Simulation summary

| crystal | symmetry | theory | mean separation ⟨d⟩ between tellurium and its 5 closest neighbors [Å] |
|---|---|---|---|
| Ac2INTe | C2/m | DFT-r2SCAN | 3.374 |
| CuSScTe | C2/m | DFT-HSE06 | 2.813 |
| AgSeTeY | Cmm2 | DFT-r2SCAN | 2.970 |